Computed values

Q: What does PBE+D4 give for substitutional Cd (Cd_In) in fcc In (1/27 substitution)?
A: The density of states within about 0.4 eV of the Fermi energy is 0.444 states/eV per atom.

Q: What does r²SCAN give for the (110) L10 NiCu surface (10.6 Å slab) (remark: doubtful: it includes the strain energy of another functional's geometry)?
A: The surface formation energy is 2.16 J m-2.

Task: estimate the GGA-PBEsol result for NaZnSb (P4/nmm) (remark: doubtful).
Answer: density of states within about 0.4 eV of the Fermi energy 0.114 states/eV per atom

Task: estimate the LDA result for a substitutional N impurity at the O site (N_O) (site 2 of 3) in In2Si2O7 (C2/m) (N doping level: 4.76%).
Answer: cell length a 6.575 angstrom, length of lattice vector b 8.561 angstrom, length of lattice vector c 4.707 angstrom, average nearest-neighbor distance at the 2-coordinate dopant site 1.663 angstrom and ΔV/V (per-atom volumes) 0.649 %

Task: estimate the SevenNet-l3i5+D3(BJ) (machine-learned potential) result for ScAlO3 (R3c).
Answer: Hill-averaged shear modulus G_H 98.88 GPa, Young's modulus (Voigt–Reuss–Hill average) 253.5 GPa, C11 372.3 GPa, C12 174.8 GPa, C13 112.1 GPa and C33 254.8 GPa
In the lab, ScAlO3 (perovskite, Pnma) shows a shear modulus of 140 GPa (isotropic aggregate).

Q: What does GGA-PBE give for the (11-20) surface of SnGe (P63/mmc) (8.2 Å film)?
A: The average distance from each atom to its closest neighbor is 2.828 angstrom, the geometric slab thickness excluding atomic radii is 6.640 angstrom and the shortest interatomic contact is 2.795 angstrom.

Task: estimate the GGA-PBEsol result for a substitutional S impurity at the As site (S_As) (site 1 of 2) in ordered InAs0.75P0.25 (P-42m) (16.7% S doping, +1.6% biaxial strain in the (001) plane).
Answer: calculated E_LUMO − E_HOMO 0.000 eV

Q: What does rev-vdW-DF2 give for Ge2Al2S5 (P-3m1) (remark: doubtful)?
A: The density of states within about 0.2 eV of the Fermi energy is 0.034 states/eV per atom.

Task: estimate the GGA-PBEsol result for the (010) ordered TiSi0.5Ge0.5 surface (C2/m) (5.4 Å slab).
Answer: density of states within about 0.2 eV of the Fermi energy 0.876 states/eV per atom

Q: What does GGA-PBE give for NiZnSe2 (R-3m) (remark: without LO-TO splitting)?
A: The highest-frequency Γ mode without LO–TO splitting is 195 1/cm.

Q: What does MEAM (force field) give for the (10-10) surface of PdNi (R-3m) (6.1 Å film)?
A: The surface formation energy is 1.53 J m-2.

Task: estimate the GGA-PBEsol result for Na3PS2Se2 (P2_1).
Answer: calculated electronic band gap 1.41 eV

Q: What does PBE+D3(BJ) give for a 2D sheet of In6TeSSe4 (Cm) (1L nanosheet)?
A: The average electron effective mass is 0.19 m₀.

Q: What does r2SCAN+rVV10 give for Ge2Sb4Se3Te5 (Cm)?
A: The E_f is -0.14 eV/atom.

Q: What does HSE06 give for the (111) cuprite-type Ag2O surface (10.9 Å slab)?
A: The calculated lowest direct bandgap is 1.496 eV.
In experiments on bulk Ag2O (Pn-3m), the band gap is 1.2 eV.

Q: What does PET-OMat-S (machine-learned potential) give for Al9In3S14 (Pm)?
A: The maximum phonon frequency at Γ (simulation cell) is 453.7 1/cm.